| formula | symmetry | theory | result |
|---|---|---|---|
| monoclinic ZnCr₂P₂O₈ | No. 15 | r2SCAN+U | field gradient Vzz (Zn) -10.8 ×10²¹ V/m²; field gradient's asymmetry (Zn) 0.61; quadrupole coupling size (Zn) 31.9 MHz; highest NQR line (Zn) 9.00 MHz |
| monoclinic NpLi₂Na₂O₄ | No. 12 | r2SCAN+U | field gradient Vzz (Na) 1.69 ×10²¹ V/m²; field gradient's asymmetry (Na) 0.15; quadrupole coupling size (Na) 4.25 MHz; highest NQR line (Na) 2.13 MHz; field gradient Vzz (Li) -0.165 ×10²¹ V/m²; field gradient's asymmetry (Li) 0.65 |
| monoclinic LiKSiAs₂ | No. 12 | DFT (r2SCAN) | electron mass (along b) 0.087 m_e; electron mass (at 7° from c) 0.41 m_e; electron mass (at 7° from the normal to the bc plane) 0.99 m_e |
| monoclinic MgY₃La | No. 12 | DFT (r2SCAN) | mean Bader charge (La) 0.30 e; mean Bader charge (Y) 0.22 e; mean Bader charge (Mg) -0.94 e |